Formula; Space group; Method; Net magnetic moment [μB per atom]
MoAl; P4/mmm; r²SCAN; 0.00